DFT results

Task: estimate the MEAM (force field) result for Mn3Ni [P63/mmc] (remark: without LO-TO splitting).
Answer: highest optical phonon frequency at Γ 245 1/cm

Q: What does DFT (PBEsol) give for Ta4NbW [P4/mmm] (remark: without LO-TO splitting)?
A: The highest optical phonon frequency at Γ is 201 1/cm.